Simulation summary

Crystal & Theory & Shortest interfacial C–Mo bond, adsorbate C to surface Mo [Å] & Shortest interfacial N–Mo bond, adsorbate N to surface Mo [Å] & Maximum C-C bond length within the adsorbate [Å] & Intra-adsorbate C–N bond length [Å] \\
\hline
CH$_3$C(CH$_3$)N(ads) on Mo(111) & rev-vdW-DF2 & 2.26 & 2.08 & 1.52 & 1.41 \\